Simulation summary

With HSE06 with spin–orbit coupling, we obtain for Nb<sub>2</sub>FePtSn<sub>2</sub> (I-42d) an intrinsic Seebeck coefficient along the a axis at 600 K of -371 μV/K, an intrinsic Seebeck coefficient along the a axis at 900 K of -184 μV/K, an intrinsic Seebeck coefficient along the c axis at 600 K of -950 μV/K and an intrinsic Seebeck coefficient along the c axis at 900 K of -633 μV/K.
Calculations on Bi2Se3 on phosphorene with r2SCAN+rVV10 (remark: unreliable, as it has next to no gap) yield an interfacial dipole step ΔV of 0.019 eV.
Calculations on Hf replacing Nb in diniobium pentoxide (P1) (1a site (0.94, 0.35, 0.53), most favorable growth conditions for the defect) with r2SCAN with HSE06 band edges (remark: further charges may be stable) yield a formation energy in the -1 charge state with the Fermi level at the valence band maximum of 2.70 eV.
Calculations on Bi<sub>3</sub>InTe<sub>6</sub> (R3m) with r2SCAN with spin–orbit coupling (remark: The undoped crystal's own electrons and holes change the coefficient by 10 μV/K or more up to 10¹⁹ per cm³ at 300 K, up to 10²⁰ at 600 K and up to 10²⁰ at 900 K, and the second set's often at heavier doping and lower temperature too. Those values, of which some even have their sign reversed, hang on the gap, and on giving electrons and holes the same relaxation time. r2SCAN usually makes a gap too narrow. HSE06 gives these bands a gap of 0.03 eV) yield an intrinsic Seebeck coefficient at 900 K of -76 μV/K.
Calculations on the 193Ir Mössbauer spectrum of LaIrP (I41md) with r2SCAN meta-GGA yield a quadrupole splitting ΔE<sub>Q</sub> of Ir of 6.80 mm/s, a principal EFG component V<sub>zz</sub> at the Ir site of 43.8 ×10²¹ V/m² and an EFG asymmetry parameter η at the Ir site of 0.20.
With r2SCAN with HSE06 band edges, we obtain for W on Ta's site in Li5TaO5 (C2/m) (in the growth that favours it most) a formation energy in the +1 charge state with the Fermi level at the valence band maximum of -3.10 eV, a formation energy in the 0 charge state with the Fermi level at the valence band maximum of 0.75 eV and a formation energy in the -1 charge state with the Fermi level at the valence band maximum of 5.36 eV.
Calculations on dicopper sulfate (C2/c) (300 K) with r2SCAN meta-GGA yield a lattice thermal conductivity κ<sub>L</sub> of an individual 100 nm crystallite along the a axis of 1.1 W/m-K and a lattice thermal conductivity along the c axis within a single 100 nm grain of 1.3 W/m-K.
Calculations on MgBeSe<sub>2</sub> (Cm) with r2SCAN meta-GGA yield a one-dimensional r.m.s. amplitude of vibration of magnesium atoms at 298 K of 0.110 Å, a one-dimensional r.m.s. amplitude of vibration of beryllium atoms at 298 K of 0.105 Å and a one-dimensional r.m.s. amplitude of vibration of selenium atoms at 298 K of 0.094 Å.